First-principles data

ordered Ta0.5Nb0.5Pd [P4/mmm]
functional: RPA@r²SCAN
formation energy per atom: -0.34 eV/atom

CoRh2Ir [I-4m2]
functional: DFT-r2SCAN
formation energy per atom: -0.01 eV/atom

zirconium gold gallium nitride (Zr4AuGaN2) [P-6m2]
functional: DFT-r2SCAN
formation energy per atom: -1.24 eV/atom

yttrium silicide (Y3Si2) [R-3m]
functional: HSE06+D3(BJ)
formation energy per atom: -0.43 eV/atom